Simulation summary

| Crystal | Space group | Case | Method | Result |
|---|---|---|---|---|
| Co$_4$GePtSi$_4$V$_2$ | I4mm, #107 | - | MACE-MPA-0 (machine-learned potential) | formation energy from the elements -0.43 eV atom⁻¹ |
| zinc-blende Si$_{0.5}$Sn$_{0.5}$ | - | +1.5% biaxial strain in the (111) plane, other dimensions held | DFT (r2SCAN) | calculated direct band gap 0.683 eV |
| Al$_3$AuTi$_4$ | P4/mmm, #123 | - | PBEsol+DMFT | maximum long-time d-shell magnetic moment in the paramagnetic phase 0.334 μB; max. d-shell μ$_{inst}$ 1.689 μB; quasiparticle mass enhancement factor m*/m$_b$ 1.327 |
| MgNa$_2$S$_4$Sn | P$\bar{4}$2m, #111 | - | r²SCANh | calculated band gap 2.66 eV |
| CaF$_6$InV | P312, #149 | - | PET-OMat-S (machine-learned potential) | C$_{44}$ 9.88 GPa; ν (Hill average) 0.324; isotropic aggregate V$_P$ 3.641 km s⁻¹; v$_t$ (polycrystal) 1.859 km s⁻¹; Debye temperature from elastic constants 234.1 K |
| C$_5$Sn$_4$ | C2/m, #12 | - | DFT-PBEsol | Debye temperature from elastic constants 383.3 K |
| GeSn$_2$Ti$_3$Zr$_3$ | P$\bar{6}$2m, #189 | - | DFT-PBEsol | B$_0$ 126 GPa |
| C$_{18}$H$_{12}$N$_2$Te$_2$ | C2, #5 | - | mBEEF | calculated band gap 2.53 eV |